Calculated properties

formula, space group, theory, density [g/cm³], mean distance to the nearest neighbour [Å], lattice constant a [Å], lattice constant b [Å], lattice constant c [Å], β of the conventional cell [°]
monoclinic Al₂GaIn₅P₆Sb₂, Pm, DFT (PBEsol), 4.598, 2.495, 7.176, 4.143, 13.90, 99.94